compound; system; method; remark; result
the reaction Mo(CH3NCH2)* → Mo* + CH3NCH2* on Mo(111); -; harmonic transition-state theory on r2SCAN+rVV10//rev-vdW-DF2; the same calculation in rev-vdW-DF2 missed its lab check on barriers; "lg(k_fwd/s⁻¹) at 200 °C 5.5; lg(k_fwd/s⁻¹) at 300 °C 6.8; lg(k_fwd/s⁻¹) at 400 °C 7.8; common logarithm of the rate constant of the back reaction in s⁻¹ per site, at 300 °C and unit coverages 6.5"
reaction Ru(PhEt)(chd)* + O* → Ru(cyclo[CH2CHCHCHCHCH])(PhEt)* + OH* on Ru(0001) precovered with 7.5 O per nm²; 1.59 nm² cell, PhEt: ethylbenzene, chd: 1,3-cyclohexadiene; harmonic transition-state theory on RPBE//rev-vdW-DF2; may be too fast, as any rise to the separated fragments isn't counted; "log10 k_fwd (s⁻¹ per site, unit coverages) at 200 °C 8.6; log10 k_fwd (s⁻¹ per site, unit coverages) at 300 °C 9.4; log10 k_fwd (s⁻¹ per site, unit coverages) at 400 °C 10.0"